Computed values

According to r²SCAN+U, MnFeF4 (Pnc2) has a largest spin magnetic moment in an atom-centered sphere of 4.22 μ_B, an avg. spin splitting (VBM − 1 eV to VBM) of 0.023 eV, an avg. spin splitting (CBM to CBM + 1 eV) of 0.008 eV and an energy of the lowest competing magnetic order relative to the lowest altermagnetic order of 5.0 meV per magnetic atom.
At the r2SCAN meta-GGA level, Sc3Mn4Ge4 (Immm) shows a largest spin magnetic moment in an atom-centered sphere of 3.46 μ_B and an energy of the lowest competing magnetic order relative to the lowest altermagnetic order of -49 meV per magnetic atom.